Computed values

formula & symmetry & method & result \\
\hline
K6Au2HgO & C2/m & r²SCAN & K 3p orbital occupancy per atom 5.9; occupied K 3p band centre relative to E$_{F}$ -15.35 eV; Au 5d orbital occupancy per atom 9.9; occupied Au 5d band centre relative to E$_{F}$ -3.99 eV; Hg 5d orbital occupancy per atom 10; occupied Hg 5d band centre relative to E$_{F}$ -7.68 eV \\
CuAu2Ga2 & Cmc21 & r²SCAN & Cu 3d orbital occupancy per atom 9.7; occupied Cu 3d band centre relative to E$_{F}$ -3.21 eV; Au 5d orbital occupancy per atom 9.6; occupied Au 5d band centre relative to E$_{F}$ -5.47 eV; Ga 4s orbital occupancy per atom 1.3; occupied Ga 4s band centre relative to E$_{F}$ -6.84 eV \\
NiRhAl$_{2}$ & P4/mmm, #123 & r²SCAN & Ni 3d orbital occupancy per atom 9.0; occupied Ni 3d band centre relative to E$_{F}$ -2.45 eV; Rh 4d orbital occupancy per atom 8.5; occupied Rh 4d band centre relative to E$_{F}$ -3.46 eV; Al 3p orbital occupancy per atom 2.2; occupied Al 3p band centre relative to E$_{F}$ -4.64 eV \\
TlScSe$_{2}$ & R-3m, #166 & r²SCAN+rVV10 & Tl 6s orbital occupancy per atom 1.9; centroid of the occupied Tl 6s PDOS (E$_{VBM}$ = 0) -5.39 eV; Tl 6p orbital occupancy per atom 1.0; Sc 3d orbital occupancy per atom 1.6; Se 4p orbital occupancy per atom 4.7; centroid of the occupied Se 4p PDOS (E$_{VBM}$ = 0) -3.08 eV \\
Cs$_{3}$CaHg$_{2}$Br$_{9}$ & P-3m1, #164 & r²SCAN+rVV10 & Cs 5p orbital occupancy per atom 6.0; centroid of the occupied Cs 5p PDOS (E$_{VBM}$ = 0) -6.81 eV; Hg 5d orbital occupancy per atom 10; centroid of the occupied Hg 5d PDOS (E$_{VBM}$ = 0) -5.72 eV; Br 4p orbital occupancy per atom 5.7; centroid of the occupied Br 4p PDOS (E$_{VBM}$ = 0) -1.34 eV \\
RbCoRhSe$_{3}$ & P2$_{1}$/m, #11 & r²SCAN & Se 4p orbital occupancy per atom 4.6; centroid of the occupied Se 4p PDOS (E$_{VBM}$ = 0) -3.23 eV \\
UMg$_{2}$Li$_{3}$Se$_{6}$ & C2/m & r²SCAN & U 6d orbital occupancy per atom 2.7; U 5f orbital occupancy per atom 2.9; centroid of the occupied U 5f PDOS (E$_{VBM}$ = 0) -0.58 eV; Se 4p orbital occupancy per atom 4.9; centroid of the occupied Se 4p PDOS (E$_{VBM}$ = 0) -1.72 eV \\
Mg$_{3}$CuAg$_{4}$ & I4/mmm, #139 & r²SCAN & Cu 3d orbital occupancy per atom 9.8; occupied Cu 3d band centre relative to E$_{F}$ -2.51 eV; Ag 4d orbital occupancy per atom 9.9; occupied Ag 4d band centre relative to E$_{F}$ -5.34 eV \\
Rb$_{3}$NaIrO$_{6}$ & R-3c, #167 & r²SCAN & Rb 4p orbital occupancy per atom 5.9; centroid of the occupied Rb 4p PDOS (E$_{VBM}$ = 0) -9.86 eV; Ir 5d orbital occupancy per atom 5.7; centroid of the occupied Ir 5d PDOS (E$_{VBM}$ = 0) -6.30 eV; O 2p orbital occupancy per atom 4.9; centroid of the occupied O 2p PDOS (E$_{VBM}$ = 0) -2.44 eV \\
PdF$_{2}$ & P2$_{1}$/c, #14 & r²SCAN+rVV10 & Pd 4d orbital occupancy per atom 8.4; centroid of the occupied Pd 4d PDOS (E$_{VBM}$ = 0) -1.67 eV; F 2p orbital occupancy per atom 5.5; centroid of the occupied F 2p PDOS (E$_{VBM}$ = 0) -5.34 eV \\
Th2Ni2Te & C2/m & r²SCAN & Th 6d orbital occupancy per atom 2.9; occupied Th 6d band centre relative to E$_{F}$ -2.68 eV; Th 5f orbital occupancy per atom 0.5; occupied Th 5f band centre relative to E$_{F}$ -2.09 eV; Ni 3d orbital occupancy per atom 8.8; occupied Ni 3d band centre relative to E$_{F}$ -2.22 eV \\
LaYB$_{12}$ & Fm-3m, #225 & r²SCAN & La 5d orbital occupancy per atom 1.6; occupied La 5d band centre relative to E$_{F}$ -5.10 eV; La 4f orbital occupancy per atom 0.3; occupied La 4f band centre relative to E$_{F}$ -2.69 eV; Y 4d orbital occupancy per atom 1.6; occupied Y 4d band centre relative to E$_{F}$ -4.34 eV \\